DFT results

Task: estimate the r2SCAN+rVV10 with HSE06 band edges result for a GaP(110) [F4̄3m]/SnS(100) [Pnma] stack (remark: this method missed its lab check).
Answer: valence-band offset (GaP minus SnS) 0.08 eV

Q: What does r²SCAN give for Li₂SrSiO₄ (P3₁21, no. 152) (remark: signs depend on the cell's orientation)?
A: The ionic Pockels coefficient r41 is -0.03 pm/V and the ionic Pockels coefficient r11 is 0.11 pm/V.

Task: estimate the HSE06 + SOC result for Ba3Al2P4 (Pnma).
Answer: undoped electrical conductivity over relaxation time along the a axis at 900 K 5.7e-05 ×10¹⁸ per Ω m s and relaxation-time-normalized electrical conductivity of the undoped crystal parallel to the b axis at 900 K 1.7e-05 ×10¹⁸ per Ω m s

Task: estimate the r2SCAN with HSE06 band edges result for an oxygen substitutional on nitrogen (ON) in SrBe₂N₂ (I4/mcm, no. 140) (in the growth that favours it most) (remark: further charges may be stable).
Answer: formation energy (charge 0, Fermi level at VBM) 1.08 eV

Task: estimate the r2SCAN+rVV10 result for SnSO₄ (P1̄, no. 2).
Answer: rms displacement u_rms of O along [100] at T = 298 K 0.145 Å, b-axis RMS displacement of O at 298 K 0.130 Å and rms thermal displacement of O atoms parallel to c at 298 K 0.147 Å

Task: estimate the r2SCAN with HSE06 band edges result for an aluminum substitutional on titanium (AlTi) in CaHfTi₂O₇ (P1̄, no. 2) (site 2i at 0.37 0.13 0.75, in the growth that favours it most).
Answer: E_form (EF at midgap) 0.14 eV

Q: What does r2SCAN + SOC give for Nb₂PdS₆ (C2/m, no. 12) (remark: The undoped crystal's own electrons and holes change the coefficient by 10 μV/K or more up to 10²⁰ per cm³ at 300 K, up to 10²⁰ at 600 K and up to 10²¹ at 900 K, and the second set's often at heavier doping and lower temperature too. Those values, of which some even have their sign reversed, hang on the overlap, and on giving electrons and holes the same relaxation time. r2SCAN can close a real gap. HSE06 gives these bands a gap of 0.01 eV)?
A: The thermopower S at 300 K (undoped, direction of second-highest electrical conductivity) is -4 uV/K.

Q: What does r²SCAN give for BaIr2GeAs (I4mm)?
A: The Vzz(Ir) is 9.57 ×10²¹ V/m² and the EFG asymmetry parameter η at the Ir site is 0.17.

Task: estimate the HSE result for the random-alloy phase of (In₀.₈₉₆Lu₀.₁₀₄)₂O₃ (Ia3̄, no. 206).
Answer: calculated Eg bowing factor 0.22 eV

Task: estimate the HSE result for MgCoFeO₄ (P4₁22, no. 91).
Answer: calculated band-gap energy 3.5 eV

Q: What does r2SCAN + SOC give for CaYCuTe₂Se (Cmcm, no. 63) (remark: The undoped crystal's own electrons and holes change the coefficient by 10 μV/K or more up to 10¹⁹ per cm³ at 900 K, and the second set's often at heavier doping and lower temperature too. Those values hang on the gap, and on giving electrons and holes the same relaxation time. r2SCAN usually makes a gap too narrow. HSE06 gives these bands a gap of 1.01 eV)?
A: The Seebeck coefficient S of the undoped material at 300 K is 108 uV/K.

Q: What does r2SCAN with HSE06 band edges give for interstitial Hf in pyrochlore La2Hf2O7 (Fd-3m) (remark: further charges may be stable)?
A: The transition level ε(2+/2-) measured down from the CBM is 1.36 eV.